Task: estimate the PBEsol on HSE06 geometries result for vanadium substituting for Hf in monoclinic HfO2 (charge 0, spin 1/2, about C1 symmetry, nucleus: V with 7 O at 1.84 to 2.34 Å, part of the defect and with the most spin) (remark: not checked against measurements).
Answer: eQV_zz/h (⁵¹V) 9.50 MHz

Q: What does rev-vdW-DF2 give for the reaction Cu(hfac)(vtms)(g) + 1/2 CH3CH(CH3)OH(g) → Cu(s) + Hhfac(g) + vtms(g) + 1/2 CH3C(CH3)O(g) (Hhfac: hexafluoroacetylacetone (enol), hfac: hexafluoroacetylacetonate, vtms: vinyltrimethylsilane, SiC5H12) (remark: this method missed its lab check, putting depositions too far uphill)?
A: The reaction energy without zero-point or thermal corrections is 0.34 eV, the free energy change of the reaction at 200 °C, 1 bar of each gas is -0.65 eV, the free energy change of the reaction at 300 °C, 1 bar of each gas is -0.84 eV and the free energy change of the reaction at 400 °C, 1 bar of each gas is -1.02 eV.

Q: What does r2SCAN give for In at the hcp Ru Σ13 (31-40)[0001] symmetric tilt boundary (one solute atom per 0.83 nm²) (remark: not checked against measurements; the host has moments that may be an artifact)?
A: The energy change on moving the solute from a substitutional site in bulk Ru to its most stable site on either fracture surface is -2.94 eV.

Q: What does r2SCAN give for Ba substituting for Al (Ba_Al) in cubic Ga3AlP4 [P-43m, #215] (an ordered alloy) (remark: this charge state isn't settled)?
A: The d_min(Ba–P), q = +2 is 2.93 Å, the off-center distance of the Ba dopant, charge state +2 is 1.00 Å, the d_min(Ba–P), q = +1 is 2.76 Å and the off-center distance of the Ba dopant, charge state +1 is 0.91 Å.

Q: What does r²SCAN on r²SCAN+rVV10 geometries give for a free-standing wurtzite (P6_3mc) GaN(0001) slab with 6 cation layers (2×2 cell, with 4 × (OH⁻ added on the positive face and H⁺ added on the negative face) per 35 Å² cell) (remark: not checked against measurements; the relaxation didn't fully converge; unsure, as the film's gap is nearly or fully closed in r2SCAN+rVV10; sensitive to the arrangement of H)?
A: The vacuum-level shift on going from the negatively to the positively polarised face is 2.51 eV.

Task: estimate the r²SCAN+rVV10 result for a ferroelectric Pca2_1 HfO2(001) film sandwiched between Ir(110) electrodes under short-circuit conditions (8 cation planes thick, fcc Ir strained to fit the film, abrupt single-domain model, polarization counted from cubic fluorite, polarized from bottom to top, with one O moved from the film's outermost layer into the electrode at the bottom interface, one per 79 Å², neutral cell) (remark: not checked against measurements).
Answer: distance between the vacant site and its nearest O neighbour in the relaxed structure 2.53 Å, distance between the vacant site and its nearest Ir neighbour in the relaxed structure 1.68 Å, distance between the vacant site and its nearest Hf neighbour in the relaxed structure 2.21 Å and nearest Ir distance from the moved O, relaxed geometry 2.00 Å

Q: What does RPBE//r²SCAN+rVV10 give for the reaction O-H* + O-TiF3* → (O)2TiF2* + HF (later ligand exchange; following O-H* + TiF4 → O-TiF3* + HF; the grafted Ti is bonded to one O and one OH of the surface) on hydroxylated anatase TiO2(001) with 4.7 terminal OH/nm² (1.28 nm² cell) (remark: r2SCAN+rVV10 missed its lab check on barriers)?
A: The activation barrier is 0.53 eV, the energy barrier of the reverse surface reaction, from adsorbed products is 0.23 eV and the overall energy barrier including desorption (largest rise from any state to a later one) is 0.53 eV.

Task: estimate the RPBE//rev-vdW-DF2 result for W(cyclo-CCHCHCHCHCH)* → W* + cyclo-CCHCHCHCHCH* on W(110) (remark: this method puts whole depositions too far uphill; an adsorbate's ring lies on the surface, and has nearly left its metal).
Answer: reaction energy for separately adsorbed reactants and products 0.34 eV